* pentatitanium trisilicide (P6_3/mcm, no. 193), stoichiometric crystal: r2SCAN + transition-state theory with r2SCAN vibrations (remark: this method missed its lab check on diffusion in compounds; a lower path may exist; uses lower magnetic states in which it wasn't relaxed) activation energy for net-transport (non-tracer) diffusion of Ti in the basal plane at 300 °C 5.46 eV, log10 of the mass-transport (not tracer) diffusion coefficient of Ti in cm²/s at 100 °C in the basal plane -72.2, log10 of the mass-transport (not tracer) diffusion coefficient of Ti in cm²/s at 300 °C in the basal plane -46.4, log10 of the mass-transport (not tracer) diffusion coefficient of Ti in cm²/s at 400 °C in the basal plane -39.3, basal-plane Arrhenius prefactor of the net-transport diffusivity of Ti, not tracer 40 cm²/s, activation volume for net-transport (non-tracer) diffusion of Ti in the basal plane 0.23 atomic volumes
* polar orthorhombic HfO2 (space group 29) with cation-site Fe at 6.25% and compensating O vacancies on 1.56% of the O sublattice, stress-free, one quasi-random Hf30Fe2O63 cell: PBEsol (remark: not checked against measurements) average high-frequency dielectric constant ε∞ 5.32
* yttrium-doped zinc blende Al0.83Sc0.17N, 4.17 at.% on the cation sublattice, stress-free, one quasi-random Al38Sc8Y2N48 cell: r2SCAN+rVV10 (remark: not checked against measurements) cell parameter a 4.485 angstrom
* amorphous InGaZnO4 (a-InGaZnO4), In atom (bonded to 6 O; 2.85 Å from the defect) at interstitial H (charge -1; as a hydroxyl; nearest metals Ga at 2.6 Å, Zn at 2.6 Å, Zn at 2.8 Å, In at 2.9 Å and In at 3.1 Å): HSE06 on r2SCAN geometries (remark: such values missed their lab check, which had only other elements; a learned potential made the glass; metals trap two of the electrons, and in HSE06 such forms are almost never as stable as charge +1) ¹¹⁵In nuclear quadrupole coupling constant (C_Q) 171 MHz